Computed values

GGA-PBEsol run on alpha-WC finished: resistivity ρ at 300 K = 11.1 μΩ cm; vs expt.: resistivity 19.2 μΩ cm (WC type)
rev-vdW-DF2 run on AlBN₂ in Cm, no. 8, -0.5% equibiaxial strain in (001) finished: shear modulus (VRH average) = 94.96 GPa, Hill-averaged Young's modulus = 249.4 GPa, strain energy = 0.777 meV/atom, average of the two in-plane principal stresses (tension taken as positive) = -2.616 GPa, ν_H = 0.313